Within DSH, RbScGeCl6 (P312) (-2.25% biaxial strain in the (10-10) plane, other dimensions held) is found to have a calculated min. direct gap of 6.222 eV.
V2N (Pnnm) was studied in DFT-r2SCAN, where its cell volume per atom equals 10.3 Å³ per atom.
RbLiMgSe2 (I-4m2) was studied in DFT (LDA), where its hole eff. mass (directional harmonic avg.) equals 1.140 m_0.
Within MS0, Nb3Mo2Ru (P4/mmm) is found to have a formation enthalpy of -0.22 eV atom⁻¹.
Zr2SnAsTe2 (P-4m2) was studied in rVV10, where its single-crystal elastic constant C33 equals 119.2 GPa, its single-crystal elastic constant C44 equals 41.97 GPa, its Hill-averaged Poisson ratio equals 0.303, its polycrystalline longitudinal elastic wave velocity vl equals 4.241 km s⁻¹, its vt (polycrystal) equals 2.254 km s⁻¹ and its Debye temperature from elastic wave velocities equals 258.7 K.
Within DFT-HSE06, SrGaSi (Pmmm) is found to have a formation enthalpy of -0.48 eV atom⁻¹.
Within HSE06+D3(BJ), AsTe2 (P21) is found to have a calculated band gap of 0.33 eV.
Within r2SCAN+rVV10, ScCoNi2B2 (Cccm) (remark: doubtful: the cell and its end members may not have kept one structure) is found to have a mixing energy relative to ScCo3B2 and ScNi3B2 in the P6/mmm structure of -19.25 meV per atom.
Within vdW-DF2, Sr5CaSn2O2 (I4/mmm) is found to have a vt (polycrystal) of 2.791 km s⁻¹ and a Debye temperature from elastic wave velocities of 301.5 K.
Within DFT-PBEsol, Ti4WRu3 (P4/mmm) (remark: without LO-TO splitting) is found to have an ω_max(Γ) of 364 1/cm.
Within MACE-MPA-0+D3(BJ) (machine-learned potential), yavapaiite-type SrGeP2O8 (C2/m) (-0.5% uniaxial strain along [010]) is found to have an E(ε) − E(0) of 0.203 meV per atom and a uniaxial stress σ (positive in tension) of -1.050 GPa.
HP-Bi2O3 (P31c) (+0.8% biaxial strain in the (0001) plane) was studied in DFT-r2SCAN (remark: without LO-TO splitting), where its ω_max(Γ) equals 564 1/cm.